Calculated properties

According to r2SCAN+rVV10, the 180° domain wall on the (21-30) plane in wurtzite GaN (an IDB* with a kink every 2½ cells, whose step moves those kinks, at -4% biaxial strain across the polar axis) has a mean Ga bond length in the bulk-like region of a domain of 1.906 Å, an average length of the bonds formed by Ga at the domain boundary of 1.896 Å and a mean bond length of Ga at the moving wall's transition state of 1.892 Å.